When substitutional Tl in silicon (charge 0, spin 1/2, about C3v symmetry, nucleus: Si with 4 Si at 2.35 to 2.36 Å, 7.89 Å from the atom with the most spin, mean of 3 alike) is calculated with DD-PBE0 on HSE06 geometries (remark: probably depends on the cell's size; the isotropic part lacks core polarization), the ²⁹Si isotropic hf coupling (A_xx + A_yy + A_zz)/3 is -1.64 MHz and the ²⁹Si anisotropic hyperfine parameter b (with A∥ = a + 2b) is -1.55 MHz.